DFT results

Task: estimate the PBE+D3(BJ) result for La2Cl3I3 (Amm2, orthorhombic) (-1.5% strain applied along the [100] axis).
Answer: lowest optical phonon at the zone centre (negative if imaginary) 55.65 cm⁻¹ and mean electronic relative permittivity 5.128

Q: What does MACE-MPA-0 (machine-learned potential) give for CaF2-type NiSi2 (-1.5% strain applied along the [110] axis)?
A: The lowest optical phonon at the zone centre (negative if imaginary) is 260.1 cm⁻¹.